low-cristobalite SiO2(101) (NH2 coverage: 4.9 nm⁻²), band of the N-C stretch of CH3 bonded to N (mixed with the C-C stretch of CH3 bonded to C; the lower in wavenumber of 2 such; one mode per cell) at the reacting site after the step N-H* + Hf(NEtMe)4 → N-Hf(NEtMe)3* + HNEtMe, supercell cross-section 1.6 nm² / PBEsol (remark: not checked against measurements; one of several forms of this termination; the product may have lower forms; rough, from few k-points) / in-plane infrared intensity Ix + Iy per cell: 190 km/mol
H-saturated Si(100)-2×1 (two H per dimer, one on each Si), band of the skeletal bend at Si bonded to C, two O and Si (mixed with the skeletal bend at CH2 bonded to two C; the lower in wavenumber of 2 such; one mode per cell) at the reacting site after the step Si-H* + Si(nPr)(OMe)3 → Si-Si(nPr)(OMe)2* + MeOH, supercell cross-section 1.2 nm² / r²SCAN+rVV10 (remark: not checked against measurements; this method's intensities are noisy on Si and Ge, and weak ones by twofold or more; the product may have lower forms; less sure, as it couples to atoms that were held) / IR band intensity per simulation cell (electric field along the surface normal): 0.0 km/mol